Calculated properties

[HSE06 + one-dimensional multiphonon theory] 4H-CSi, magnesium-titanium pair (Mg_Si–Ti_Si), on the hexagonal site of Si and the quasi-cubic site of Si, net spin 3 μB at charge +1 and 2 μB at charge 0 (remark: the spin is unsure; the pair isn't bound at some charges; such values missed their lab check badly, and real capture can be far faster): direct multiphonon capture cross-section at 300 K (hole capture at charge 0) = 2e-16 cm², direct multiphonon capture cross-section at 150 K (hole capture at charge 0) = 3.1e-16 cm², direct multiphonon capture cross-section at 450 K (hole capture at charge 0) = 1.5e-16 cm², direct multiphonon capture coefficient at 300 K (hole capture at charge 0) = 1.8e-09 cm³/s, activation energy of the capture cross-section near 300 K (hole capture at charge 0) = -0.02 eV
[DD-r2SCAN] C (space group Fd-3m), Sc on C's site, net spin 1 μB at charge 0 and 0 μB at charge -1 (remark: a lower electronic state was found; such barriers missed their lab check, and real ones can be far lower): Marcus capture barrier (hole capture at charge -1) = 1.45 eV
[r2SCAN+rVV10] β-Si3N4(10-10) with 4.5 NH2/nm² and 4.5 NH/nm², loss peak (mostly the bend of NH bonded to two Si) in the infrared difference spectrum (after less before, reacting groups only, field normal to the surface, 20 cm-1 line width) of the step N-H* + HfCl4 → N-HfCl3* + HCl, 1.3 nm² cell (remark: not checked against measurements; the product may have lower forms): infrared intensity lost (per cell, as that of one line of the same height) = 1.6 km/mol
[r²SCAN] amorphous indium gallium oxide with an atomic In:Ga ratio of 1:1, H atom (of a hydroxyl; nearest O at 0.972 and 2.08 Å; its O has In at 2.17 Å (which has 6 O), In at 2.40 Å (5 O), In at 2.47 Å (6 O)) at an O vacancy holding two H (charge +2; as one H on metal and a hydroxyl; the missing O was bonded to 2 In and 1 Ga; nearest metals Ga at 1.8 Å, In at 2.3 Å, In at 2.9 Å, In at 3.7 Å and Ga at 3.7 Å) (remark: such values missed their lab check, which had only other elements; a learned potential made the glass): quadrupole coupling C_Q of ²H = 0.277 MHz, field-gradient asymmetry η = 0.03
[RPBE//rev-vdW-DF2] reaction AlH3(N(CH3)3)* → AlH2(N(CH3)3)* + H* on Ru(0001) precovered with 2.5 acac per nm², 1.59 nm² cell, acac: acetylacetonate (remark: the clean surface's cell may differ in width; the top lies below the separated reactants or products): energy of the transition state less that on the clean surface, both relative to the gas = 1.11 eV
[rev-vdW-DF2//r2SCAN+rVV10] Cl-covered Ta(110) at a coverage of 9.8 Cl atoms/nm², starting from the clean surface, reaction 1/2 Cl2(g) → Cl(surface), 0.92 nm² cell (remark: r2SCAN+rVV10 missed its lab check): mean reaction energy (from zero up to this coverage) = -3.05 eV, mean reaction energy (from 6.5 per nm² up to this coverage) = -2.60 eV
[HSE] interstitial hydrogen near the interface between nitrided SiO2 and 4H-SiC(11-20), 2.3 Å into the amorphous SiO2 from interface 1, bonded to 1 N at charge +1, bonded to 1 Si at charge -1 (remark: one site in one model; one charge is only metastable; its depth differs with its charge; this method missed its lab check; includes rebonding): mass-weighted displacement ΔQ between the charge states (+1/0) = 3.1 amu^½ Å
[r2SCAN+rVV10] AlN(10-10) facet whose top Al atoms each carry one OH and whose top N atoms each carry one H, etch step *NH + HCl(g) → Cl (held as an anion, near the surface but with no covalent bond to it) + *NH-H (HCl splitting its H-Cl bond), 0.93 nm² cell (remark: other bonds change too; the surface is metastable, as it has a lower form): zero-point correction to the reaction energy (from the separated reactants to the product) = 0.11 eV
[r2SCAN ΔSCF on r2SCAN+rVV10 geometries] hydroxylated α-Al2O3(0001) slab carrying 15.3 bridging OH groups per square nanometer of surface, Al atom (in AlBr2; bonded to 2 Br, and to 3 O of the surface) of the adsorbed product of the step O-H* + AlBr3 → O-AlBr2* + HBr, coverage 0.73 per nm² (remark: its lab check passed, but had no case like this; its calibration, in a metal, may not carry over; the product may have lower forms): core-level Al 2p3/2 binding energy (from the vacuum level of the adsorbate-free surface, calibrated to one measured line) = 78.64 eV
[r2SCAN on HSE06 geometries] cubic O3Y2, nitrogen-nitrogen pair (N_O–N_O), charge +2, spin 1, about C2 symmetry, nucleus: O with 4 Y at 2.22 to 2.35 Å, 3.03 Å from the atom with the most spin, mean of 2 alike (remark: the sign means little, as η is near 1): quadrupole coupling eQVzz/h of ¹⁷O = 0.58 MHz
[RPBE + harmonic transition-state theory on rescaled r2SCAN geometries and vibrations] CNb (space group Fm-3m, cubic), nitrogen diffusing interstitially (remark: not checked against measurements; the barrier differs much at the rougher settings that chose the path; most of the impurity would be trapped at vacancies, so a measured diffusivity would be lower): log10 of the diffusivity in m²/s (100 °C) = -21.2, log10 of the diffusivity in m²/s (400 °C) = -15.2, log10 of the diffusivity in m²/s (800 °C) = -12.4, activation energy of diffusion (Arrhenius slope at 400 °C) = 1.00 eV, log10 of the diffusion prefactor D0 in m²/s (400 °C) = -7.7
[harmonic transition-state theory on optB88-vdW//rev-vdW-DF2] cleavage of Ni(CH2CHCH2)2* into Ni(CH2CHCH2)(CH2CCH2)* + H* on a δ-Ni2Si(100) slab (cell axes b < a < c) terminated by Ni and pre-covered by 4.8 I per nm², 1.05 nm² cell (remark: the same calculation in rev-vdW-DF2 missed its lab check on clean surfaces' barriers; close to its periodic image, so may depend on the cell's size; the barrier may be too high, as the path starts above the reactants' lowest state; the layer rearranges into a higher form than its reference, and a lower one may exist; may be too fast, as any rise to the separated fragments isn't counted): log10 of the forward rate constant in s⁻¹ (200 °C) = -4.9, log10 of the forward rate constant in s⁻¹ (300 °C) = -1.9, log10 of the forward rate constant in s⁻¹ (400 °C) = 0.3
[r2SCAN on HSE06 geometries] GaN, lithium-oxygen pair (Li_Ga–O_N), charge 0, spin 1/2, about Cs symmetry, nucleus: Ga with 4 N at 1.94 to 1.95 Å, 4.38 Å from the atom with the most spin, mean of 2 alike (remark: the isotropic part lacks core polarization; in a test radical the isotropic part was over 25% off the all-electron value): isotropic ⁶⁹Ga hyperfine coupling a = -10.4 MHz, axial ⁶⁹Ga hyperfine coupling b (A∥ = a + 2b) = 0.88 MHz
[TASK on r2SCAN+rVV10 geometries] 2H-MoS2 (P63/mmc) with W on 4.17% of the Mo sites (7.7×10²⁰ cm⁻³), bulk layered crystal, periodic array of neutral dopants, at the undoped r2SCAN+rVV10 lattice, no spin-orbit coupling (remark: not checked against measurements): band velocity relative to the undoped band's (corrected for the array's band folding, conduction band, at the level that one electron per dopant would reach) = 1.02, spectral weight kept by the unfolded band (conduction band, at the level that one electron per dopant would reach) = 92 %, share of the band on W (conduction band, at the level that one electron per dopant would reach) = 3.2 %, share of the band on the replaced atom before doping (conduction band, at the level that one electron per dopant would reach) = 2.9 %
[a mean-field microkinetic model on RPBE//rev-vdW-DF2 (worse than guessing on published processes)] thermal ALD of Ti5Si3 on Si/Ti-terminated Ti5Si3(0001) using TiF4 and then SiH3Cl, doses: 10 Pa for 2 s then 100 Pa for 10 s, with 5 s purges (remark: this model missed its lab check; some by-products' volatility is assumed; no growth of Ti5Si3; that may be false, as this functional puts deposition too far uphill): net Si growth per cycle (100 °C) = 0.00 atoms/nm², net Ti growth per cycle (100 °C) = 0.00 atoms/nm²
[harmonic transition-state theory on rev-vdW-DF2] CH3CCHC(CH2)O* dissociating to CH2CCHC(CH2)O* + H* on Al/Cu-terminated η2-CuAl(001) (b < c < a) (remark: this method missed its lab check on barriers): log10 of the forward rate constant in s⁻¹ (200 °C) = -0.7, log10 of the forward rate constant in s⁻¹ (300 °C) = 1.5, log10 of the forward rate constant in s⁻¹ (400 °C) = 3.1, log10 of the backward rate constant in s⁻¹ (300 °C, per site at unit coverages) = 4.2
[harmonic transition-state theory on RPBE//rev-vdW-DF2] the reaction Rh(MeCp)(chd)* → Rh(MeCp)* + chd* on Rh(111) precovered with 5.7 NH per nm², 1.57 nm² cell, chd: 1,3-cyclohexadiene (remark: DFT didn't follow the whole path; may be too fast, as any rise to the separated fragments isn't counted): log10 of the reaction probability per collision from the gas (300 °C, if the layer doesn't block it) = -20.6
[HSE] missing As atom near the interface of a HfO2 film on GaAs(110), 7.1 Å into the GaAs from interface 1, the upper (110) face of GaAs against HfO2, at a site bonded to 4 Ga (remark: one site in one model): net spin moment (charge state +3) = 0.00 μB, shortest distance across the vacancy, Ga-Ga (charge state +3) = 4.80 Å
[HSE06//r2SCAN+rVV10] rearranged hydroxylated h-La2O3(0001) (OH-terminated) + 6.7 adsorbed HF/nm², removal of one surface atom as H2O(g), 1.20 nm² cell (remark: not checked against measurements; a rebuilt layer, which a real surface needn't reach; an upper bound): removal energy (at the easiest site found, with any ligands taken from the surface) = 0.84 eV
[ωB97M-V/SMD//B3LYP-D4 with no outer waters] [Fe(C4H5O6)(H2O)4]⁺(aq), octahedral, quintet, ligand bound by 1 alcohol OH and 1 carboxyl O, protonated at alcohol O, carboxyl O and coordinated alcohol O; ligand, in any protonation state: L-tartrate: HOMO energy = -8.676 eV, LUMO energy (may be a diffuse state) = 0.424 eV, continuum solvation energy = -457.7 kJ/mol, dipole moment (about the center of mass) = 19.75 D
[r2SCAN+rVV10] 2D PbSnTe2 (SnS prototype), top Sn+Te, bottom Pb+Te, lowest form kept from a search in a 2×2 cell, on the polar form's lattice, space group Pm (remark: not checked against measurements; only roughly relaxed, and may have returned to the polar or another known form): energy relative to the polar form = 0.00 meV per 4-atom cell, magnitude of the electrostatic potential step across it = 0.35 V, thickness between its outer atomic planes = 3.15 Å
[r²SCAN] NbAl3 (space group I4/mmm), Cd migration by the vacancy mechanism, on Al's site, paired with a vacancy of Al (remark: this method missed its lab check): activation energy of diffusion at a fixed vacancy concentration = 1.10 eV
[r2SCAN+rVV10] ScF3(100) (5-fold-coordinated site), ligand transfer F* + Si(CH3)3(NMe2) → NMe2* + SiF(CH3)3, which hands NMe2 to a top Sc atom (originally bonded to 5 F), 1.62 nm² cell: zero-point correction to the activation barrier (from the adsorbed state) = -0.03 eV, zero-point correction to the transition-state energy (relative to the separated reactants) = -0.02 eV, zero-point correction to the adsorption energy before reaction = 0 eV
[collision-limit rate theory on r2SCAN-D4//ωB97X-D3(BJ)] gas-phase insertion pathway from HfF4 + GeH2 to Hf(GeH2F)F3 (remark: the same calculation in ωB97M-V missed its lab check on rates; no saddle was found, and the real rate may be far lower; may be far slower at low pressure; the bond is only partly broken in the product): log10 of an upper bound on the rate constant in cm³ molecule⁻¹ s⁻¹ (100 °C, high-pressure limit) = -9.5, log10 of an upper bound on the rate constant in cm³ molecule⁻¹ s⁻¹ (200 °C, high-pressure limit) = -9.5, log10 of an upper bound on the rate constant in cm³ molecule⁻¹ s⁻¹ (300 °C, high-pressure limit) = -9.4, log10 of an upper bound on the rate constant in cm³ molecule⁻¹ s⁻¹ (400 °C, high-pressure limit) = -9.4